At the r²SCAN on HSE06 geometries level, the V$_\text{Si}$ defect in beta-Si$_3$N$_4$ (charge 0, spin 1, about Cs symmetry, nucleus: Si with 4 N at 1.71 to 1.74 Å, 1.71 Å from the atom with the most spin, mean of 2 alike) shows a net spin within the atom's Voronoi cell of 0.001 electrons. According to harmonic transition-state theory on optB88-vdW//rev-vdW-DF2, the reaction Sc(cyclo[CCHCHCHCH])CpCl* → ScCpCl* + cyclo[CCHCHCHCH]* on Al/Sc-terminated Al3Sc(111) (remark: the same calculation in rev-vdW-DF2 missed its lab check on barriers) has a log10(k$_1$/s⁻¹), forward step, T = 200 °C of 5.8, a log10(k$_1$/s⁻¹), forward step, T = 300 °C of 7.0, a log10(k$_1$/s⁻¹), forward step, T = 400 °C of 7.9 and a log10 k$_b$ (s⁻¹ per site, unit coverages) at 300 °C of 8.9. According to r²SCAN on r²SCAN+rVV10 geometries, intact adsorbed AlMe2Cl on low-cristobalite SiO$_2$(101) with surface Si–CH$_3$ species at an areal density of 4.9 nm⁻² (adsorbed at an areal density of 0.61/nm²) has a vacuum level with the adsorbate relative to that of the adsorbate-free surface of 0.55 eV. At the r²SCAN+rVV10 level, the removal of one surface atom as NiF2(g) on initially bare NiSi(010), in the setting Pnma, whose b is the shortest axis, after adsorbing 14.2 F per nm² (1.13 nm² cell) (remark: not checked against measurements; a rebuilt layer, which a real surface needn't reach; an upper bound; the starting surface has a lower form) shows a ΔE$_{removal}$ at the most favorable site found, with any ligands drawn from the surface of 5.76 eV. At the rev-vdW-DF2 level, cyclo[C(CH$_2$CH$_3$)(SiI)CHCHCHCH] adsorbed on RuSi(110) (CsCl structure) with mixed Ru/Si termination (remark: this method missed its lab check) shows a formation energy w.r.t. CH$_4$(g) + SiH$_4$(g) + HI(g) + H$_2$(g) of 4.35 eV. According to LAK ΔSCF on r²SCAN geometries, an O atom (neighbours Zn at 2.01 Å (which has 5 O), In at 2.08 Å (5 O), In at 2.16 Å (5 O), Ga at 2.16 Å (4 O); 2.57 Å from the defect) at an O vacancy holding one H (charge +1; as H on metal; the missing O was bonded to 1 In, 2 Ga and 1 Zn; nearest metals Ga at 1.9 Å, Zn at 2.1 Å, In at 2.3 Å, Ga at 2.5 Å and Ga at 2.9 Å) in amorphous InGaZnO$_4$ (remark: not checked against measurements; a learned potential made the glass; without the cell's charged background, about 0.2 eV higher per unit of positive charge) has a ΔBE(O 1s) relative to the O mean in the defect-free film of -0.12 eV. According to RPBE//rev-vdW-DF2, EtCpH on Ru(0001) (EtCpH: 1-ethylcyclopentadiene) (remark: the same calculation in rev-vdW-DF2 missed its lab check) has an adsorbate binding energy (negative = attractive) of -0.53 eV and a formation energy relative to CH$_4$(g) and H$_2$(g) of 7.42 eV. At the DFT-r2SCAN level, the Ta$_\text{i}$ defect in 4H-SiC (lowest-energy configuration for each charge state) (remark: not checked against measurements) shows a V$_{rel}$ (q = +3, E$_F$ = VBM) of 18.8 Å³, a V$_{rel}$ (q = +3, E$_F$ = CBM) of 19.8 Å³, a strain derivative of the defect formation energy, dE_f/dε, for biaxial tension in the (001) plane, q = +3, E$_F$ at the VBM of -490 meV/%, a rate of change of the formation energy with uniaxial-stress tensile strain along [100], q = +3, Fermi energy at the valence band edge, lowest value over orientations of -210 meV/% and a max ∂E$_{form}$/∂ε for [100] uniaxial stress, tension positive, maximum taken over orientations, charge state q = +3, ε$_F$ = VBM of -189 meV/%. At the transition-state theory on optB88-vdW//r²SCAN+rVV10 level, the reaction O-[C4H12NSi]* + Ru(EtCp)2 → O-Ru(EtCp)* + [C4H12NSi]EtCp* (Ru(EtCp)2 = bis(ethylcyclopentadienyl)ruthenium) at a full inhibitor layer of bis(dimethylamino)dimethylsilane (bound by SiMe2(NMe2)2 + H* → SiC4H12N* + C2H7N; 2.3 per nm²), less one molecule per cell, on hydroxylated monoclinic ZrO2(-111), with 4.5 bridging OH per nm² (1.33 nm² cell, gas at 10 Pa) (remark: not checked against measurements; from a constrained structure, not a true saddle; with estimated vibrations) shows a log10 k$_{fwd}$ (k$_{fwd}$ in s⁻¹, adsorbed reactant) at 250 °C of -51.6. According to optB88-vdW//rev-vdW-DF2, the reaction IrO(chd)* → Ir(chd)* + O* on Ir(211) (chd: 1,3-cyclohexadiene) (remark: the same calculation in rev-vdW-DF2 missed its lab check; the saddle has no imaginary mode on a rigid slab) has a forward barrier E$_a$,fwd, referenced to the adsorbed reactant of 0.34 eV. At the DFT-PBEsol level, Ta,N-codoped polar orthorhombic Hf$_{0.5}$Zr$_{0.5}$O$_2$ (Pca2₁) with Ta on 6.25% of cation sites and N on 3.12% of anion sites (unstressed, one Hf$_{15}$Zr$_{15}$Ta$_2$O$_{62}$N$_2$ special quasi-random structure, single-domain, long axis labelled 1, positive 3 along the polarization relative to the fluorite parent phase) (remark: not checked against measurements) shows a stiffness matrix element C11 of 380 GPa, a stiffness matrix element C22 of 393 GPa, a stiffness matrix element C33 of 386 GPa, a stiffness matrix element C23 of 132 GPa, a stiffness matrix element C13 of 116 GPa and a stiffness matrix element C12 of 148 GPa. According to HSE06+D3(BJ)//r²SCAN+rVV10, a cluster of 6 Nb atoms on a WSe$_2$ monolayer (most stable structure located, not reacted with the substrate) (remark: the same calculation in r2SCAN+rVV10 missed its lab check) has an energy per atom to break the cluster up completely into isolated adatoms on the surface of 2.40 eV, an E$_b$/n relative to isolated gas-phase atoms (positive = bound) of 4.34 eV and an energy required to break up into separate 4- and 2-atom clusters on the surface of 4.88 eV. At the transition-state theory on r²SCAN+rVV10 level, the reaction [C4H9S]* + CoCp2 → C5H5* + [C4H9S]Co(C5H5) (CoCp2 = bis(cyclopentadienyl)cobalt) at a full inhibitor layer of butanethiol (bound by BuSH → C4H9S* + ½ H2; 6.1 per nm²), less one molecule per cell, on clean copper (111) surface (surface cell area 1.48 nm², p = 10 Pa) (remark: not checked against measurements; a lower path may exist; an inhibitor lifts off the surface, over an unknown barrier; an unconfirmed saddle; with estimated vibrations) shows a log10(A / s⁻¹) for the reaction from the adsorbed state at 250 °C of 11.2 and a log10 k$_{fwd}$ (k$_{fwd}$ in s⁻¹, adsorbed reactant) at 250 °C of -11.6. According to ωB97X-D3(BJ), gaseous Si2H5(NiPr2)⁻ (doublet, anion of: (diisopropylamino)disilane) (remark: the ion is at best metastable) has a zero-point energy of 6.381 eV. According to optB88-vdW//rev-vdW-DF2, CCHCH$_2$CH(O)CHC* on W(110) (remark: the same calculation in rev-vdW-DF2 missed its lab check) has a ΔE$_f$ (vs. CH$_4$(g), H$_2$O(g), H$_2$(g)) of 3.54 eV. At the rev-vdW-DF2//r²SCAN+rVV10 level, the reaction Al* + 3 F* → Al vacancy + AlF3(g) at a top Al atom (originally bonded to 3 O and 3 F) on fluorine-passivated α-Al$_2$O$_3$(0001) with 15.3 fluorine atoms per nm² (1.37 nm² supercell) (remark: not checked against measurements) shows an energy cost of releasing the etch product from the surface into the gas phase of 4.01 eV.